Computed values

Crystal & Symmetry & Case & Theory & Remark & Result & measured \\
\hline
barium monoferrite (BaFe2S4) & - & - & PBE & - & hole mass (harmonic mean over directions) 2.486 m_e; largest spin moment on one atom 2.595 μB & - \\
zinc-blende SiC & - & ε = -1.5% along [001], all other strain components zero & LDA & - & hole mass (harmonic mean over directions) 0.506 m_e & unstrained SiC (3C, F-43m): hole mass = 0.45 m_e \\
ordered LiTa0.5Nb0.5O3 & P4/m, no. 83 & P = 5 GPa & MS2 & - & hole mass (harmonic mean over directions) 1.758 m_e & - \\
PbCl2 & P42/mnm, no. 136 & - & r²SCAN & - & hole mass (harmonic mean over directions) 1.281 m_e & - \\
Mg5HgO6 & P2/m, no. 10 & - & PBE & - & hole mass (harmonic mean over directions) 1.120 m_e & - \\
NaCl-type RbH & - & - & PBEsol & - & hole mass (harmonic mean over directions) 0.785 m_e & - \\
K2NiF4-type Sr2SnO4 & I4/mmm, no. 139 & (110) in-plane biaxial strain of +1.6%, no out-of-plane cell relaxation & PBEsol & doubtful & hole mass (harmonic mean over directions) 1.358 m_e & - \\
AlN & P63/mmc, no. 194 & - & r2SCAN+rVV10 & - & hole mass (harmonic mean over directions) 1.984 m_e & - \\
HfZrCl8 & P-1 & - & optB88-vdW & doubtful & hole mass (harmonic mean over directions) 1.984 m_e & - \\
ZrS2 & Pca21, no. 29 & - & RPBE & - & hole mass (harmonic mean over directions) 0.382 m_e & - \\
cubic perovskite SrTiO3 & - & uniaxially strained by -1% along [001] & LDA & doubtful & hole mass (harmonic mean over directions) 1.150 m_e & - \\
Li3AgAuBr5 & Imm2 & - & vdW-DF2 & - & hole mass (harmonic mean over directions) 1.473 m_e & - \\
ScAl3O6 & R3, no. 146 & - & WC & doubtful & hole mass (harmonic mean over directions) 1.056 m_e & - \\
InS & - & sheet, +1% biaxial strain in its plane & rSCAN & - & hole mass (harmonic mean over directions) 0.514 m_e & - \\
Al3AsSb2 & P3m1, no. 156 & - & PBE & - & hole mass (harmonic mean over directions) 0.220 m_e & - \\
GeSe & - & atomically thin sheet, isotropic in-plane strain of +3% & PBEsol & - & hole mass (harmonic mean over directions) 0.415 m_e & - \\
Hf2SnO6 & P-3m1, no. 164 & - & r²SCAN & - & hole mass (harmonic mean over directions) 0.964 m_e & - \\
GeSi13 & R3 & - & PBEsol & - & hole mass (harmonic mean over directions) 0.211 m_e; shear modulus (Hill average) 60.87 GPa; Young's modulus (Hill average) 149.6 GPa; elastic constant C11 180.5 GPa; elastic constant C12 52.34 GPa & - \\
Pb3TaPO8 & R3m, no. 160 & - & vdW-DF-cx & doubtful & hole mass (harmonic mean over directions) 2.691 m_e & - \\
Li2GeTeO6 & R3, no. 146 & -1% (11-20) biaxial strain & PBE+D3(BJ) & doubtful & hole mass (harmonic mean over directions) 1.967 m_e & - \\
zinc-blende AlP & - & applied [110]–[001] shear of +0.75% & PBE+D3 & - & hole mass (harmonic mean over directions) 0.349 m_e & - \\
Pb2BiNbO6 & Pmm2, no. 25 & - & revTPSS & doubtful & hole mass (harmonic mean over directions) 1.491 m_e & - \\
ordered CuIn0.5Ga0.5O2 & P-3m1, no. 164 & P = 6 GPa & PW91 & doubtful & hole mass (harmonic mean over directions) 2.943 m_e & - \\
ordered Sn0.25Si0.75C & P-43m, no. 215 & +0.5% (111) biaxial strain & PBEsol & - & hole mass (harmonic mean over directions) 0.597 m_e; energy relative to the unstrained cell 0.858 meV/atom; mean in-plane stress, positive in tension 2.442 GPa & - \\